amorphous In-Zn-O with In:Zn = 2:1, O atom (bonded to 4 In at 2.17 to 2.26 Å), defect-free, quenched sample 4; r²SCAN (remark: such values missed their lab check; a learned potential made the glass; the sign means little, as η is near 1); ¹⁷O C_Q: 1.58 MHz; quadrupolar asymmetry parameter η_Q: 0.97
non-crystalline In–Ga–Zn oxide with [In]:[Ga]:[Zn] = 1:4:1, O atom (bonded to 4 Ga; 3.45 Å from the defect) at interstitial H (charge -1; as a hydroxyl; nearest metals Ga at 2.4 Å, Ga at 2.6 Å, Zn at 2.7 Å, Ga at 2.8 Å and In at 3.0 Å); HSE06 on r2SCAN geometries (remark: such values missed their lab check; a learned potential made the glass; it may ionize in a larger cell; metals trap two of the electrons, and in HSE06 such forms are almost never as stable as charge +1); ¹⁷O C_Q: 1.75 MHz
amorphous Ga-Zn-O with Ga:Zn = 5:1, O atom (bonded to 3 Ga; 3.76 Å from the defect) at interstitial H (charge -1; as a hydroxyl; nearest metals Ga at 2.4 Å, Ga at 2.6 Å, Zn at 2.7 Å, Ga at 3.0 Å and Ga at 3.2 Å); LAK on r2SCAN geometries (remark: such values missed their lab check; a learned potential made the glass; metals trap two of the electrons; includes a lasting rearrangement of the glass); ¹⁷O C_Q: -4.89 MHz
a-InGaZnO₄ (cooling rate 270 K/ps), O atom (bonded to 2 In and 2 Zn; 3.51 Å from the defect) at an O vacancy with one H 3.0 Å away (charge -1; as H on metal; the missing O was bonded to 1 In, 1 Ga and 1 Zn; the metals nearest to the vacant site are Zn at 1.6 Å, In at 2.0 Å, Ga at 2.5 Å, Zn at 3.1 Å and Zn at 3.5 Å); LAK on r2SCAN geometries (remark: such values missed their lab check; a learned potential made the glass; it may ionize in a larger cell; metals trap two of the electrons, and in HSE06 such forms are almost never as stable as charge +1; includes a lasting rearrangement of the glass); ¹⁷O C_Q: 2.64 MHz